Calculations on Al4Ti2Lu (I4/mmm) with r2SCAN+SOC yield an average volume per atom of 17.8 Å³ per atom. Calculations on Cu2CaSiO4 (I-42m) with HSE06 (remark: doubtful: it relaxed to a cell whose proportions differ from the given one's by over 8%) yield a calculated lowest direct band-gap energy E_dir of 2.154 eV.